Calculated properties

Task: estimate the GAM result for Rh5CuGa4 (P4/mmm, tetragonal).
Answer: D(E) averaged from about 0.2 eV below to about 0.2 eV above EF 0.323 states/eV per atom

Q: What does GGA-PBEsol give for In3Y4Fe2 (P2/m, monoclinic)?
A: The D(E) averaged from about 0.2 eV below to about 0.2 eV above EF is 0.744 states/eV per atom, the DOS spin polarization near EF is -15.01 %, the Voigt–Reuss–Hill shear modulus is 33.14 GPa, the Hill Young's modulus EH is 85.40 GPa, the maximum atom-resolved spin moment is 1.594 Bohr magnetons and the polycrystalline Poisson's ratio ν (Hill average) is 0.288.

Task: estimate the SG4 result for Zr5Si4 (R-3m, rhombohedral) (+1.5% biaxial strain parallel to (0001)).
Answer: D(E) averaged from about 0.2 eV below to about 0.2 eV above EF 0.379 states/eV per atom and average in-plane stress (σxx + σyy)/2 (tensile > 0) 0.968 GPa

Task: estimate the GGA-PBEsol result for Cu2ZnGeS4 (P-42m, tetragonal).
Answer: D(E) averaged from about 0.2 eV below to about 0.2 eV above EF 0.062 states/eV per atom

Task: estimate the AM05 result for Hf4TaC5 (I4/m, tetragonal).
Answer: D(E) averaged from about 0.2 eV below to about 0.2 eV above EF 0.185 states/eV per atom

Task: estimate the LDA (VWN) result for Zr2Ti4GeAs2 (Amm2, orthorhombic).
Answer: D(E) averaged from about 0.2 eV below to about 0.2 eV above EF 0.562 states/eV per atom

Task: estimate the HSE result for Nb (-1% [001] uniaxial strain).
Answer: D(E) averaged from about 0.2 eV below to about 0.2 eV above EF 1.251 states/eV per atom and mean carrier speed at the Fermi energy 6.688 10⁵ m/s

Task: estimate the SG4 result for BiSbSe3 (C2/m, monoclinic).
Answer: D(E) averaged from about 0.2 eV below to about 0.2 eV above EF 0.110 states/eV per atom

Q: What does LDA (VWN) give for TiCoCuZn (F-43m, cubic)?
A: The D(E) averaged from about 0.2 eV below to about 0.2 eV above EF is 0.944 states/eV per atom, the mean carrier speed at the Fermi energy is 2.769 10⁵ m/s and the maximum atom-resolved spin moment is 0.000 Bohr magnetons.

Task: estimate the SCAN result for MnCo3Al2 (P4/mmm).
Answer: D(E) averaged from about 0.2 eV below to about 0.2 eV above EF 0.488 states/eV per atom, DOS spin polarization near EF 57.90 % and maximum atom-resolved spin moment 2.849 Bohr magnetons

Q: What does r²SCAN give for AgInSn (F-43m, cubic)?
A: The D(E) averaged from about 0.2 eV below to about 0.2 eV above EF is 0.378 states/eV per atom, the mean carrier speed at the Fermi energy is 12.06 10⁵ m/s, the Voigt–Reuss–Hill shear modulus is 13.35 GPa, the Hill Young's modulus EH is 37.39 GPa, the elastic constant C11 is 77.33 GPa and the elastic constant C12 is 54.67 GPa.

Task: estimate the r2SCAN-L result for Hf2S (P63/mmc, hexagonal).
Answer: D(E) averaged from about 0.2 eV below to about 0.2 eV above EF 0.448 states/eV per atom

Task: estimate the r²SCAN result for LiSc2CSn (P4/mmm).
Answer: D(E) averaged from about 0.2 eV below to about 0.2 eV above EF 0.374 states/eV per atom

Q: What does r²SCAN give for SrZn3Ga (I4mm, tetragonal) (+1.5% biaxial strain parallel to (110))?
A: The D(E) averaged from about 0.2 eV below to about 0.2 eV above EF is 0.427 states/eV per atom, the energy relative to the unstrained structure is 2.473 meV/atom and the average in-plane stress (σxx + σyy)/2 (tensile > 0) is 1.453 GPa.

Task: estimate the LDA (VWN) result for Hf4BC3 (Pm-3m, cubic) (+0.8% [111] uniaxial strain).
Answer: D(E) averaged from about 0.2 eV below to about 0.2 eV above EF 0.268 states/eV per atom

Q: What does GGA-PBEsol give for Pb3Ge2Sn (I-4m2, tetragonal) (-0.75% biaxial strain parallel to (001))?
A: The D(E) averaged from about 0.2 eV below to about 0.2 eV above EF is 0.263 states/eV per atom, the energy relative to the unstrained structure is 0.427 meV/atom and the average in-plane stress (σxx + σyy)/2 (tensile > 0) is -0.274 GPa.